Calculated properties

Cd3 Se4 Zn1 (Cm) | DFT (r2SCAN) | electron effective mass m* 0.10 m0
BaCaZn2Si2 (P-3m1) | HSEsol | mean density of states in a window of roughly ±0.2 eV centred on EF 0.132 states/eV per atom | isotropic shear modulus μ (Hill approximation) 43.35 GPa | Hill-averaged Young's modulus 102.7 GPa | stiffness matrix element C11 141.3 GPa | stiffness matrix element C12 22.18 GPa | stiffness matrix element C13 31.44 GPa
Au6 Ga1 Si1 Sr4 (Fmm2) | DFT (r2SCAN) | heat of formation -0.75 eV per atom
Cd1 Mg1 S3 Se1 Zn2 (Cm) | DFT-PBEsol | orientationally averaged effective hole mass (harmonic average) 0.401 m0 | isotropic shear modulus μ (Hill approximation) 22.94 GPa | Hill-averaged Young's modulus 61.58 GPa | highest Gamma-point phonon wavenumber of the calculated cell 346.7 1/cm | enthalpy of mixing ΔH_mix from the Cmm2 end members Cd2Zn2S3Se and Mg2Zn2S3Se -0.407 meV/atom | ν_VRH 0.342
TiNb2Ni2Ru (I4/mmm) | DFT (r2SCAN) (remark: doubtful: the cell and its end members may not have kept one structure) | enthalpy of mixing ΔH_mix from the P4/mmm end members TiNb2Ru3 and TiNb2Ni3 -13.02 meV/atom
Bi1 Cs1 Na2 (R-3m) | DFT (LDA) (remark: doubtful: it relaxed to a cell whose proportions differ from the given one's by over 8%) | volume per atom 34.8 Å³/atom
In2GaAl3Sb6 (P31m) | DFT-PBEsol | bulk modulus B0 50 GPa
Cl1 O3 Sc1 Sr2 (P4/nmm) | DFT (r2SCAN) (remark: without LO-TO splitting) | highest Γ-point phonon frequency 660 1/cm